According to MVS, MgRh$_2$Si [Fm-3m] has a N(E) within ~0.2 eV of E$_F$ of 0.351 states/eV per atom and a mean Fermi speed of 4.727 10⁵ m/s. At the r2SCAN level, the (100) facet of SrCuZnGe$_2$ [P4/nmm] (8.6 Å film) shows a work function Φ of 3.82 eV.